First-principles data

Crystal  Symmetry  Method  Enthalpy of formation [eV per atom]
Ca₃PBr₃  #221  LDA  -2.2